Computed values

compound & space group & system & method & formation enthalpy [eV atom⁻¹] \\
\hline
Mg$_{8}$O$_{7}$(OH)$_{2}$ & C2/m & - & r2SCAN+rVV10 & -2.7 \\
TaBe2 & Fd-3m & - & DFT (r2SCAN) & -0.2 \\
NbOs$_{2}$ & Cmcm & - & DFT (r2SCAN) & 0.0 \\
Li$_{2}$Mg$_{3}$Te$_{4}$ & I$\bar{4}$2m & nonmagnetic calculation & r2SCAN+rVV10 & -1.0 \\